Within WC, the neutral Va_As defect (site 3 of 5) in Ga2Al3As5 (gallium aluminum arsenide) (space group Cm) (30-atom supercell) (remark: doubtful) is found to have a total spin magnetic moment of the cell of 0.427 μ_B and a highest spin magnetic moment among all atomic sites of 0.045 μ_B.
Al substituting for Pb in PbGeI4 (space group C2/m) (25% Al) was studied in DFT (LDA), where its total spin magnetic moment of the cell equals 0.997 μ_B and its highest spin magnetic moment among all atomic sites equals 0.199 μ_B.
Within WC, the neutral Va_Sr defect in sodium strontium orthoborate (space group P21/c) (48-atom supercell) is found to have a total spin magnetic moment of the cell of 1.998 μ_B and a highest spin magnetic moment among all atomic sites of 0.193 μ_B.
Within DSH, the Au_Cd defect (site 1 of 3) in Cd3Zn2S4Te (space group C2) (site fraction 1/9) (remark: doubtful: a missing or small moment may come from starting with too little spin, or none) is found to have a total spin magnetic moment of the cell of 0.000 μ_B and a highest spin magnetic moment among all atomic sites of 0.000 μ_B.
The Fe_Ir defect (next to 3 Ce and 6 Sn) in CeIrSn intermetallic (space group P-62m) (site fraction 1/9) was studied in DFT-PBEsol, where its total spin magnetic moment of the cell equals 0.000 μ_B and its highest spin magnetic moment among all atomic sites equals 0.000 μ_B.
The Ru_Zr defect in monoclinic zirconium(IV) oxide (with 12.5% ruthenium) was studied in DFT-PBEsol, where its total spin magnetic moment of the cell equals 2 μ_B and its highest spin magnetic moment among all atomic sites equals 1.170 μ_B.
Within DFT-PBEsol, a neutral P vacancy (site 1 of 3) in Al2PAs (space group C2) (36-atom cell) (remark: doubtful) is found to have a total spin magnetic moment of the cell of 0.333 μ_B and a highest spin magnetic moment among all atomic sites of 0.026 μ_B.
Co substituting for Ca in CaSnO3 (space group R-3) (1 in 8) was studied in optB88-vdW, where its total spin magnetic moment of the cell equals 3.005 μ_B and its highest spin magnetic moment among all atomic sites equals 2.572 μ_B.
Within DFT-r2SCAN, the neutral Va_Cr defect in CrBO4 (space group I-4) (30-atom supercell) is found to have a total spin magnetic moment of the cell of 3.001 μ_B and a highest spin magnetic moment among all atomic sites of 0.913 μ_B.
Within optB88-vdW, the Co_Ir defect in iridium (with 6.25% cobalt) (remark: doubtful) is found to have a total spin magnetic moment of the cell of 1.389 μ_B and a highest spin magnetic moment among all atomic sites of 1.119 μ_B.
Cu substituting for Hf in cotunnite HfO2 (space group Pnma) (25% Cu) was studied in DFT-PBEsol, where its total spin magnetic moment of the cell equals 1 μ_B and its highest spin magnetic moment among all atomic sites equals 0.370 μ_B.
V substituting for Zn (site 1 of 2) in MgCdZn2Te4 (space group I-4) (1 in 8) was studied in r²SCAN+rVV10, where its total spin magnetic moment of the cell equals 3 μ_B and its highest spin magnetic moment among all atomic sites equals 2.682 μ_B.
Within DFT-PBEsol, the C_N defect in Ca2BeN2 (calcium beryllium nitride) (space group I4/mmm) (site fraction 1/10) (remark: doubtful: the moment doesn't fit the electron count, so bands are partly filled on this k-mesh) is found to have a total spin magnetic moment of the cell of 0.558 μ_B and a highest spin magnetic moment among all atomic sites of 0.159 μ_B.
Within r²SCAN+rVV10, the Mn_Rh defect in KRhTe2 (potassium rhodium telluride) (space group R-3m) (site fraction 1/7) is found to have a total spin magnetic moment of the cell of 4 μ_B and a highest spin magnetic moment among all atomic sites of 4.193 μ_B.
Within LDA+U, the neutral Va_Li defect in Li2CrF6 (lithium chromium fluoride) (space group P42/mnm) (36-atom supercell) is found to have a total spin magnetic moment of the cell of 7 μ_B and a highest spin magnetic moment among all atomic sites of 1.929 μ_B.
The Bi_Si defect in AlSiCN (space group P3m1) (site fraction 1/18) was studied in r²SCAN+D3(BJ)-ATM, where its total spin magnetic moment of the cell equals 1 μ_B and its highest spin magnetic moment among all atomic sites equals 0.194 μ_B.
Within DFT-PBEsol, the In_Sn defect in a sheet of SnAt2 (site fraction 1/12) is found to have a total spin magnetic moment of the cell of 1 μ_B and a highest spin magnetic moment among all atomic sites of 0.295 μ_B.
The Ag_Ir defect in Sr4IrO6 (strontium iridium oxide) (space group R-3c) (site fraction 1/4) was studied in vdW-DF2 (remark: doubtful: the moment doesn't fit the electron count, so bands are partly filled on this k-mesh), where its total spin magnetic moment of the cell equals 4.209 μ_B and its highest spin magnetic moment among all atomic sites equals 0.794 μ_B.
A neutral Al vacancy (site 4 of 4) in GaAl4B3N8 (space group Cm) (32-atom cell) was studied in DFT-r2SCAN, where its total spin magnetic moment of the cell equals 3 μ_B and its highest spin magnetic moment among all atomic sites equals 0.591 μ_B.
Within DFT (LDA), the neutral Va_Al defect (site 1 of 2) in Y3AlO6 (yttrium aluminum oxide) (space group R-3) (40-atom supercell) is found to have a total spin magnetic moment of the cell of 3 μ_B and a highest spin magnetic moment among all atomic sites of 0.314 μ_B.
Within DFT-PBEsol, the neutral Pb_Te defect in Pb4SSe2Te (space group P2/m) (32-atom supercell) (remark: doubtful: the moment doesn't fit the electron count, so bands are partly filled on this k-mesh) is found to have a total spin magnetic moment of the cell of 1.112 μ_B and a highest spin magnetic moment among all atomic sites of 0.235 μ_B.
Within TPSS, the neutral Va_As defect in wurtzite aluminium arsenide (space group P63mc) (48-atom supercell) is found to have a total spin magnetic moment of the cell of 1 μ_B and a highest spin magnetic moment among all atomic sites of 0.133 μ_B.
The Pt_Ir defect in RhIrB2O6 (space group R-3) (site fraction 1/4) was studied in DFT-r2SCAN, where its total spin magnetic moment of the cell equals 1 μ_B and its highest spin magnetic moment among all atomic sites equals 0.517 μ_B.
Within r²SCAN+rVV10, the Zn_Ni defect in wolframite-type nickel(II) molybdate (space group P2/c) (site fraction 1/4) (remark: not the ground state) is found to have a total spin magnetic moment of the cell of 6 μ_B and a highest spin magnetic moment among all atomic sites of 1.653 μ_B.
The neutral Va_Au defect in Cs3KAu2P2 (cesium potassium gold phosphide) (space group Pm) (32-atom supercell) was studied in TASK, where its total spin magnetic moment of the cell equals 0.907 μ_B and its highest spin magnetic moment among all atomic sites equals 0.099 μ_B.
O substituting for Cl (2-fold site) in KMnCl3 (space group I4/mcm) (1 in 24) was studied in mBEEF, where its total spin magnetic moment of the cell equals 1 μ_B and its highest spin magnetic moment among all atomic sites equals 4.537 μ_B.
The neutral Ni_Al defect in RhCoNiAl intermetallic (space group I-4m2) (32-atom supercell) was studied in r²SCAN+rVV10 (remark: doubtful), where its total spin magnetic moment of the cell equals 24.08 μ_B.
Within DFT-r2SCAN, C substituting for N (next to 3 Al and 1 In) in In3Al4N7 (space group Imm2) (1 in 14) is found to have a total spin magnetic moment of the cell of 1 μ_B and a highest spin magnetic moment among all atomic sites of 0.423 μ_B.
Within mBJ, vanadium on the Zn site in B1 zinc monoxide (with 3.7% vanadium) is found to have a total spin magnetic moment of the cell of 3 μ_B and a highest spin magnetic moment among all atomic sites of 2.699 μ_B.
Within DFT-PBEsol, the F_O defect in barium manganese tungstate (space group I4/mmm) (site fraction 1/18) (remark: not the ground state) is found to have a total spin magnetic moment of the cell of 14 μ_B and a highest spin magnetic moment among all atomic sites of 4.075 μ_B.
Within DFT-PBEsol, the neutral Va_Mg defect (site 1 of 3) in MgCdS2 (magnesium cadmium sulfide) (space group P3m1) (48-atom supercell) (remark: doubtful: the moment doesn't fit the electron count, so bands are partly filled on this k-mesh) is found to have a total spin magnetic moment of the cell of 1.761 μ_B and a highest spin magnetic moment among all atomic sites of 0.364 μ_B.
The Co_Ag defect in silver thioaluminate (space group P3m1) (site fraction 1/9) was studied in r²SCAN+rVV10, where its total spin magnetic moment of the cell equals 2 μ_B and its highest spin magnetic moment among all atomic sites equals 1.844 μ_B.